crystal; symmetry; functional; result
La2Rh2Zn; P4/mbm; r2SCAN; "n(Zn 3d) per atom summed over filled states 10; centroid of the occupied Zn 3d PDOS (EF = 0) -7.07 eV"
GdNiP; P6_3/mmc; r2SCAN; "n(Gd 5d) per atom summed over filled states 2.2; n(Gd 4f) per atom summed over filled states 7.1; centroid of the occupied Gd 4f PDOS (EF = 0) -5.06 eV; n(Ni 3d) per atom summed over filled states 8.9; centroid of the occupied Ni 3d PDOS (EF = 0) -2.00 eV; n(P 3p) per atom summed over filled states 3.9"
Sc5P4S; I4/m; r2SCAN; "n(Sc 3d) per atom summed over filled states 1.8; centroid of the occupied Sc 3d PDOS (EF = 0) -3.30 eV; n(P 3p) per atom summed over filled states 4.1; centroid of the occupied P 3p PDOS (EF = 0) -3.16 eV; n(S 3p) per atom summed over filled states 4.8; centroid of the occupied S 3p PDOS (EF = 0) -4.89 eV"
Th4Si3S; I4/mmm; r2SCAN; "n(S 3p) per atom summed over filled states 4.5; centroid of the occupied S 3p PDOS (EF = 0) -4.80 eV"